Calculations on a surface F atom (bonded to Zn, and to Ga of the adsorbate; 0.3 Å below the adsorbate-free surface's top heavy atom) beside reacted GaMe3 (split into C2H6Ga (on F and O) and CH3 (on Zn)) on fluorinated wurtzite ZnO(10-10), with 11.9 F per nm² (coverage 0.75 per nm²) with r2SCAN+rVV10 (remark: the surface is metastable, as it has a lower form; other products may be lower) yield a length of the F–Zn bond of 1.91 Å and a length of the F-Ga bond to the adsorbed species of 1.95 Å.

Calculations on an O atom (bonded to 1 In and 2 Ga; 2.85 Å from the defect) at interstitial H (charge -1; as H on metal; nearest metals Ga at 1.6 Å, Ga at 2.1 Å, In at 3.1 Å, Ga at 3.3 Å and Ga at 3.4 Å) in amorphous phase of In-Ga-Zn-O with 1:4:1 cation stoichiometry with r²SCAN (remark: such values missed their lab check; a learned potential made the glass; usually not the lowest form at this charge; includes a lasting rearrangement of the glass) yield a ¹⁷O C_Q of 5.30 MHz and an asymmetry parameter of the nuclear quadrupole interaction of 0.07.

With RPBE//r2SCAN+rVV10, we obtain for the reaction N-H* + SiH(NMe2)3 → N-SiH(NMe2)2* + HNMe2 (first ligand exchange) on α-cristobalite SiO2(101) functionalized with 4.9 NH2 groups per square nanometer (1.63 nm² surface cell) (remark: not checked against measurements; the surface is metastable, as it has a lower form) a ΔE_ads of the pre-reaction complex (negative when bound) of 0.49 eV, an E_rxn (non-interacting reactants to non-interacting products) of 0.19 eV, a reaction energy from separated reactants to separated products at the most favorable site found of 0.16 eV, a ΔE (separated reactants → adsorbed products, before desorption) of 0.54 eV and a gaseous product desorption energy of -0.35 eV.

Calculations on gaseous Ir(O2CH)3 (name: tris(formato)iridium) with binary-encounter-Bethe (BEB) theory on G0W0 levels//ωB97X-D3(BJ) (remark: not checked against measurements) yield a rate coefficient for ionization by electron impact (Maxwell–Boltzmann distribution, k_BT_e = 2 eV) of 4.9e-16 m³/s, a rate coefficient for ionization by electron impact (Maxwell–Boltzmann distribution, k_BT_e = 3 eV) of 3.8e-15 m³/s, a rate coefficient for ionization by electron impact (Maxwell–Boltzmann distribution, k_BT_e = 5 eV) of 2.5e-14 m³/s and a rate coefficient for ionization by electron impact (Maxwell–Boltzmann distribution, k_BT_e = 10 eV) of 1.3e-13 m³/s.

With r2SCAN on r2SCAN+rVV10 geometries, we obtain for intact adsorbed N2H4 on fluorinated m-HfO2(-111) at a coverage of 18.3 F atoms nm⁻² (at a coverage of 0.76/nm²) (remark: the surface is metastable, as it has a lower form; a bond of the surface opens) a vacuum-level shift upon adsorption (vs. the adsorbate-free surface) of -1.01 eV.

With DD-PBE0 on HSE06 geometries, we obtain for a complex of interstitial F and a Nb-for-Zr substitution in monoclinic ZrO2 [P21/c, No. 14] (charge +1, spin 1/2, about C1 symmetry, nucleus: Zr with 7 O at 2.07 to 2.26 Å, 2.2 Å from the atom with the most spin) (remark: a lower, rearranged state exists; the isotropic part lacks core polarization) a b(⁹¹Zr) (axial hf coupling, A∥ = a + 2b) of 0.54 MHz.

Calculations on the reaction Ge-S + HCl → Ge-Cl + H-S of one molecule with one Ge-S bond in amorphous GeS2 (at one 2.21 Å bond picked as typical, with the attacked Ge bonded to 4 S, and the leaving S to 2 Ge at an angle of 98° to the bond) with transition-state theory on r2SCAN+rVV10 (remark: not checked against measurements; a learned potential made the glass; may be several orders of magnitude too high; leaves out any barrier to the bond's final parting; no tunnelling or back reaction) yield a lg k at 25 °C (rate constant k in s⁻¹, reactant molecule already beside the bond) of -1.8 and a log10 per-bond rate (s⁻¹, equilibrated with 1 bar of gas, 25 °C) of -13.4.

Calculations on a complex of Te on a lattice site and C on a lattice site in diamond cubic Si [Fd-3m, No. 227] (lowest formation energy configuration for each q) with HSE06 yield a V_rel (q = 0) of -7.6 Å^3, a dE_f/dε for biaxial strain in the (001) plane, tension positive, q = 0 of 58 meV/%, a strain derivative of the defect formation energy for uniaxial stress along [110] (tensile strain positive), charge state 0, minimum over defect orientations of -42 meV/% and a strain sensitivity of the defect formation energy under [110] uniaxial tensile stress, signed maximum over orientations (q = 0) of 97 meV/%.

With r²SCAN, we obtain for polar orthorhombic (Pca21) ZrO2 with Sc on 12.5% of the cation sites and Mo on 6.25% of the cation sites (zero stress, one Zr26Sc4Mo2O64 SQS supercell, best unconstrained minimum-energy path found for switching 32 f.u.) (remark: not checked against measurements) a polarization switching barrier of 10.6 meV per formula unit.

With rev-vdW-DF2, we obtain for gaseous Fe(C8H7)(C5H5) (C8H7 has SMILES CC#Cc1ccc[cH-]1) (corresponding to the crystal of space group P-1 with a primitive cell of 4 formula units) a dipole moment of 0.39 D and a mean Fe-C bond length of 2.034 Å.

Calculations on a complex of a B vacancy and a Be-for-B substitution in hexagonal BN (at the measured lattice, charge -1, spin 1/2, about C1 symmetry, nucleus: Be with 3 N at 1.58 to 1.75 Å, part of the defect, 2.77 Å from the atom with the most spin) with DD-PBE0 on HSE06 geometries yield an isotropic ⁹Be HFCC a_iso of 0.10 MHz, an axial component b of the beryllium-9 hyperfine tensor (A∥ = A_iso + 2b) of -0.46 MHz, an e²qQ/h (⁹Be) of 1.98 MHz and a spin-up minus spin-down electron count in the atom's Voronoi cell of 0.000 electrons.

With HSE06, we obtain for the hydrogen–oxygen-vacancy complex in the vicinity of the Si(001)–Si4O5N2 interface (1.5 Å into the a-Si4O5N2 from interface 1) (remark: one site in one model; the passivant doesn't stay bonded at the defect; its rebonding leaves an atom further out short of a bond; not checked against measurements) a binding energy of H relative to a free H atom (positive if bound), charge state 0 before and after binding of 1.12 eV.